Calculated properties

Ti₂Co₃RhSn₂ [Pn3̄m, cubic]
functional: DFT (r2SCAN)
density: 8.78 g/cc
energy relative to competing phases: 18 meV per atom
cohesive energy (E_coh): 4.90 eV per atom
N(EF): 0.21 per eV per atom

Zr₃SiO₈(103) [I4̄2m, tetragonal]
functional: DFT (r2SCAN)
E_surf: 1.5 J/m^2

K₂Hg₃Sn₂ [R3̄m, rhombohedral]
functional: r2SCAN+rVV10
bulk modulus: 13 GPa

BaKr₂F₆ [C2/m, monoclinic]
functional: hybrid DFT (HSE06)
computed minimum direct band gap: 3.83 eV

PtGe₃ [R3̄m, rhombohedral]
functional: DFT (r2SCAN)
computed Eg: 0.0 eV

Cu₂FeSc₃O₇ [R3m, rhombohedral]
functional: r2SCAN+U
maximum atomic magnetic moment μ_max: 3.78 Bohr magnetons
spontaneous magnetization: 0.00 T
lowest energy among non-FM spin configurations, referenced to FM: -242 meV per magnetic atom

Al₂HfS₅ [R3m, rhombohedral]
functional: r2SCAN+rVV10
density: 3.95 g/cc
energy relative to competing phases: 22 meV per atom
cohesive energy (E_coh): 5.14 eV per atom

LaPtSb [F4̄3m, cubic]
functional: DFT (r2SCAN)
formation energy from the elements: -1.3 eV per atom

AlTi₂N₃ [R3m, rhombohedral]
functional: DFT (r2SCAN)
volume: 10 Å^3/atom

Zn₃InGaN₄ [Pm, monoclinic]
functional: DFT (r2SCAN)
formation energy from the elements: -0.2 eV per atom

MgZn7Co16S32 [P-43m], (210) surface, no spin
functional: DFT (r2SCAN)
remark: may be polar
E_surf: 1.1 J/m^2

Bi2CuCoO6 [C2/c]
functional: r2SCAN+U+rVV10
formation energy from the elements: -1.1 eV per atom

CaAlO₂ [P1, triclinic]
functional: DFT (r2SCAN)
formation energy from the elements: -3.0 eV per atom

Ba₅CAs₂ [P3̄, trigonal]
functional: DFT (r2SCAN)
remark: the magnetic order is undecided
total magnetic moment per atom: 0.1 μ_B/atom

Rb₂BeO₂ [I4/mmm, tetragonal]
functional: DFT (r2SCAN)
formation energy from the elements: -1.9 eV per atom

Ti₇SiN₈ [Fm3̄m, cubic]
functional: DFT (r2SCAN)
formation energy from the elements: -1.7 eV per atom

FeGeS₂ [P1̄, triclinic]
functional: r2SCAN+rVV10
volume: 16 Å^3/atom

ZnHf2O5 [Cc]
functional: DFT (r2SCAN)
density: 9.10 g/cc
energy relative to competing phases: 30 meV per atom
cohesive energy (E_coh): 6.78 eV per atom

Sr₂Cu₃Co₂N₃ [Cmcm, orthorhombic]
functional: DFT (r2SCAN)
volume: 15 Å^3/atom

FeGa₂Te₅ [P2₁/c, monoclinic]
functional: r2SCAN+rVV10
density: 5.78 g/cc
energy relative to competing phases: 47 meV per atom
cohesive energy (E_coh): 3.17 eV per atom
N(EF): 0.16 per eV per atom

Ca₆Ti₅VN₁₂ [Pmm2, orthorhombic]
functional: DFT (r2SCAN)
volume: 13 Å^3/atom

FeAl2VO6 [R3]
functional: r2SCAN+U
density: 4.56 g/cc

Cs₂MgGe₄ [Imm2, orthorhombic]
functional: hybrid DFT (HSE06)
computed minimum direct band gap: 2.20 eV
computed E_gap with SO coupling: 1.72 eV
density: 3.29 g/cc
energy relative to competing phases: 68 meV per atom

CaSiAs₂S₆ [P1, triclinic]
functional: DFT (r2SCAN)
density: 2.47 g/cc
energy relative to competing phases: 41 meV per atom
cohesive energy (E_coh): 3.80 eV per atom

Nb₂VS₉ [P2₁/m, monoclinic]
functional: r2SCAN+D4
bulk modulus: 42 GPa

Fe2VO5 [C2/c]
functional: hybrid DFT (HSE06)
computed minimum direct band gap: 1.50 eV
density: 4.13 g/cc
energy relative to competing phases: 56 meV per atom

BaMgTe₂ [I4/mcm, tetragonal]
functional: r2SCAN+rVV10
volume: 33 Å^3/atom

Fe₆CoRhPt [P3̄m1, trigonal], double counting: fixed, bands: r2scan, kelvin: 600
functional: r2SCAN+DMFT at 600 K with a fixed double counting, paramagnetic
DMFT bandgap Eg in the PM phase: 0.0 eV
maximum persistent local magnetic moment along one axis in the paramagnetic state (DMFT): 2.54 Bohr magnetons
largest unscreened (instantaneous) local moment along one axis within DMFT: 2.77 Bohr magnetons

CeTiGe2 [P21/m]
functional: DFT (r2SCAN)
volume: 21 Å^3/atom

Sc₂HfN [P6₃/mmc, hexagonal]
functional: DFT (r2SCAN)
formation energy from the elements: -1.1 eV per atom

In2WSe4 [Pnma], no spin
functional: r2SCAN+rVV10
formation energy from the elements: -0.3 eV per atom

Ti₄CrGa₃ [I4/mcm, tetragonal], u: 5.8, j: 0.76, double counting: fixed, bands: pbesol, kelvin: 600
functional: PBEsol+DMFT at 600 K with U = 5.8 eV, J = 0.76 eV and a fixed double counting
smaller of the magnetic-ion shares of the valence and conduction band edge states in DMFT, taken as 0 when no gap exists or a wide band sets it: 0.00 %